Simulation summary

Crystal	System	Method	Remark	Result
Ge(100)-2×1 with the dangling bond of every dimer atom saturated by one H	etch step (*Ge)2(*GeH)GeH + HBr(g) → (*Ge)2GeHBr + *GeH2 (HBr breaking the Ge-Ge dimer bond), simulation box with 1.28 nm² in-plane area	r2SCAN+rVV10	its k-points omit Γ, so the gap may be too wide	HOMO level of the slab before the etch step (E_vac = 0) -4.92 eV; lowest unoccupied level of the slab relative to the vacuum level before reaction -3.54 eV
Si(111)-H surface (one H on each top Si atom) at an adsorbed HF coverage of 1.7 per nm²	periodic surface cell, 1.15 nm² in area	r2SCAN+rVV10	a rebuilt layer, which a real surface needn't reach; this method missed its lab check on level shifts	VBM position of the slab on the absolute vacuum scale -5.21 eV; lowest unoccupied state of the slab, referenced to the vacuum level -3.85 eV
α-cristobalite SiO₂(101) slab terminated by 4.9 single Si–OH groups per nm² of surface	etch step (*O)3Si(CF3) + H2O(g) → (*O)3Si(OH) + CHF3(g) (H2O replacing CF3), simulation box with 1.63 nm² in-plane area	r2SCAN+rVV10	-	vacuum-referenced energy of the slab's highest occupied state after reaction and desorption of any volatile product -8.31 eV; slab LUMO energy vs. vacuum after reaction, with any gas-phase product removed -1.60 eV; post-reaction outward dipole of the simulation cell minus that of the pre-reaction surface (any gas-phase product excluded) 0.15 e Å
β-Si3N4(0001) with 6.0 NH2 and 6.0 NH per nm²	etch step (*N)2(*NH)SiH + HCl(g) → (*N)2(*NH)SiCl + H2(g) (HCl replacing H), 1.50 nm² cell	r2SCAN+rVV10	-	HOMO level of the slab before the etch step (E_vac = 0) -4.33 eV; lowest unoccupied level of the slab relative to the vacuum level before reaction -0.54 eV; out-of-plane dipole change per cell at the transition state (relative to the surface before reaction, positive outwards) -0.58 e Å
amorphous HfO2 with 6.7 F per nm²	inhibitor layer of butanethiol (bound by BuSH + F* → C4H9S* + HF), 1.19 nm² cell, 0.8 molecules per nm²	r2SCAN+rVV10	one patch of a glass that a learned potential made; sensitive to the site; the slab has a lower form; this layer may not form	highest occupied Kohn-Sham eigenvalue of the slab, measured from the vacuum level -6.76 eV; vacuum-referenced conduction band minimum (CBM) of the slab -2.40 eV
originally unterminated anatase TiO₂(101) in which 0.9 oxygen atoms per nm² have each been exchanged for 2 fluorine	periodic surface cell, 1.16 nm² in area	r2SCAN+rVV10	-	VBM position of the slab on the absolute vacuum scale -8.11 eV; lowest unoccupied state of the slab, referenced to the vacuum level -5.37 eV
bare InP (110) surface	reaction Sb (adatom) + P (top layer) → Sb (top layer) + P (adatom) (incorporation of an adatom), simulation box cross-sectional area: 1.47 nm2	r2SCAN+rVV10	includes a rearrangement of the surface; its k-points omit Γ, so the gap may be too wide	highest occupied level of the slab (with Sb in the top layer, and the P atom that it displaced as an adatom nearby, relative to vacuum) -5.39 eV; lowest unoccupied level of the slab (with Sb in the top layer, and the P atom that it displaced as an adatom nearby, relative to vacuum) -4.42 eV
amorphous Ta₂O₅ with 4.7 OH per 100 Å² of surface	inhibitor layer of acetic acid (bound by AcOH + OH* → C2H3O2* + H2O), supercell area 1.27 nm², surface density 0.8 molecules per nm²	r2SCAN+rVV10	one patch of a glass that a learned potential made; the slab has a lower form	highest occupied Kohn-Sham eigenvalue of the slab, measured from the vacuum level -6.92 eV; vacuum-referenced conduction band minimum (CBM) of the slab -3.40 eV
1L-MoS₂ after S → O exchange of 0.7 S per nm²	periodic surface cell, 1.40 nm² in area	HSE06//r2SCAN+rVV10	-	VBM position of the slab on the absolute vacuum scale -6.40 eV; lowest unoccupied state of the slab, referenced to the vacuum level -4.35 eV
Si₀.₅Ge₀.₅(100)-2×1 with one H per dimer atom, post-replacement of 4.9 H/nm² with Cl	periodic surface cell, 1.23 nm² in area	HSE06//r2SCAN+rVV10	one random arrangement of the alloy; r2SCAN+rVV10 missed its lab check on level shifts	VBM position of the slab on the absolute vacuum scale -6.28 eV; lowest unoccupied state of the slab, referenced to the vacuum level -4.57 eV
amorphous-phase InGaZnO₄ with a clean, unfunctionalized surface	etch step Cl2(g) → Cl (on 1 O) + Cl (on 1 Zn) (Cl2 breaking its Cl-Cl bond), simulation box with 1.16 nm² in-plane area	r2SCAN+rVV10	one patch of a glass that a learned potential made	HOMO level of the slab before the etch step (E_vac = 0) -7.24 eV; lowest unoccupied level of the slab relative to the vacuum level before reaction -5.32 eV; change in outward dipole moment per cell from the initial surface to the adsorbed products -0.07 e Å
pristine α-Al₂O₃(0001)	etch step (*Br)2(*O)3AlBr → the surface without it + AlBr3(g) (AlBr3 leaving; once the site has reacted with 3 HBr), simulation box with 1.37 nm² in-plane area	r2SCAN+rVV10	-	HOMO level of the slab before the etch step (E_vac = 0) -6.96 eV; lowest unoccupied level of the slab relative to the vacuum level before reaction -2.46 eV
initially clean monoclinic ZrO₂(1̄11) with 6.8 O per nm² each replaced by 2 Cl	periodic surface cell, 1.33 nm² in area	r2SCAN+rVV10	a rebuilt layer, which a real surface needn't reach	VBM position of the slab on the absolute vacuum scale -7.99 eV; lowest unoccupied state of the slab, referenced to the vacuum level -4.54 eV